{"compound": "HoHg2", "space_group": "P6/mmm, hexagonal", "method": "r²SCAN", "total spin moment without the 4f contribution (with SOC) [μB per formula unit]": 0.17}
{"compound": "Tm6BiO12", "space_group": "R-3, rhombohedral", "method": "r²SCAN", "total spin moment without the 4f contribution (with SOC) [μB per formula unit]": 0.99}